a 5-layer stack of MoS2 in AbA BcB AbA BcB AbA stacking, sites lettered from the bottom, anions in capitals / HSE06 on r2SCAN+rVV10 geometries (remark: not checked against measurements) / E_CBM(K) − E_vac (top side): -4.219 eV / layer-resolved CBM weight (layer 1, numbered bottom to top): 0.00 % / layer-resolved CBM weight (layer 2, numbered bottom to top): 0.00 % / layer-resolved CBM weight (layer 3, numbered bottom to top): 100 % / layer-resolved CBM weight (layer 4, numbered bottom to top): 0.00 % / layer-resolved CBM weight (layer 5, numbered bottom to top): 0.00 %
5-layer stack of WS2 in AbA CaC BcB AbA BaB stacking, site letters run upward through the stack, cations lowercase and anions uppercase / HSE06 on r2SCAN+rVV10 geometries (remark: not checked against measurements) / E_CBM(K) − E_vac (top side): -3.803 eV / layer-resolved CBM weight (layer 1, numbered bottom to top): 0.00 % / layer-resolved CBM weight (layer 2, numbered bottom to top): 0.00 % / layer-resolved CBM weight (layer 3, numbered bottom to top): 0.00 % / layer-resolved CBM weight (layer 4, numbered bottom to top): 100 % / layer-resolved CBM weight (layer 5, numbered bottom to top): 0.00 %
a 5-layer stack of BN in Ab Bc Ab Ba Cb stacking, sites lettered from the bottom, anions in capitals / rev-vdW-DF2 with spin-orbit coupling (remark: not checked against measurements) / E_CBM at M w.r.t. the vacuum above the top surface: -1.926 eV / layer-resolved CBM weight (layer 1, numbered bottom to top): 3 % / layer-resolved CBM weight (layer 2, numbered bottom to top): 28 % / layer-resolved CBM weight (layer 3, numbered bottom to top): 37 % / layer-resolved CBM weight (layer 4, numbered bottom to top): 26 % / layer-resolved CBM weight (layer 5, numbered bottom to top): 7 %
5-layer stack of WSe2 in AbA BcB CbC BcB CbC stacking, site letters run upward through the stack, cations lowercase and anions uppercase / HSE06 on r2SCAN+rVV10 geometries (remark: not checked against measurements) / conduction band edge Ec at 0.53 of the Γ–K distance from the zone center, relative to the vacuum level on the upper side: -3.633 eV / layer-resolved CBM weight (layer 1, numbered bottom to top): 8 % / layer-resolved CBM weight (layer 2, numbered bottom to top): 22 % / layer-resolved CBM weight (layer 3, numbered bottom to top): 34 % / layer-resolved CBM weight (layer 4, numbered bottom to top): 27 % / layer-resolved CBM weight (layer 5, numbered bottom to top): 10 %